DFT results

| compound | case | theory | remark | ⁷¹Ga quadrupolar coupling constant C_Q [MHz] |
|---|---|---|---|---|
| amorphous Ga-Zn oxide (Ga:Zn = 5:1) | Ga atom (bonded to 5 O; 3.77 Å from the defect) at an O vacancy holding two H (charge 0; as two H on metals; the missing O was bonded to 3 Ga; nearest metals Ga at 1.8 Å, Ga at 2.1 Å, Ga at 2.2 Å, Ga at 3.1 Å and Zn at 3.4 Å) | HSE06 on r²SCAN geometries | such values missed their lab check; a learned potential made the glass | -21.6 |
| a-Ga-Zn-O (cation ratio Ga:Zn = 2:1) | Ga atom (bonded to 4 O; 3.50 Å from the defect) at an O vacancy (charge 0; the missing O was bonded to 3 Ga; nearest metals Ga at 1.4 Å, Ga at 1.9 Å, Ga at 2.7 Å, Zn at 3.2 Å and Ga at 3.5 Å) | LAK on r²SCAN geometries | such values missed their lab check; a learned potential made the glass | 9.6 |
| a-In-Ga-O (cation ratio In:Ga = 1:5) | Ga atom (bonded to 6 O; 3.92 Å from the defect) at an O vacancy (charge 0; the missing O was bonded to 3 Ga; nearest metals Ga at 1.4 Å, Ga at 1.8 Å, Ga at 2.2 Å, Ga at 3.4 Å and Ga at 3.4 Å) | HSE06 on r²SCAN geometries | such values missed their lab check; a learned potential made the glass | 19.6 |